{"compound": "Br-covered ZrN(100) at a coverage of 14.3 Br atoms/nm², starting from the clean surface", "system": "reaction HBr(g) → Br(surface) + 1/2 H2(g), surface unit cell of 0.84 nm²", "method": "rev-vdW-DF2//r²SCAN+rVV10", "remark": "not checked against measurements; a rebuilt layer, which a real surface needn't reach; its electronic state is in doubt", "ΔE_r averaged over coverage from 0 to this value [eV]": -1.25}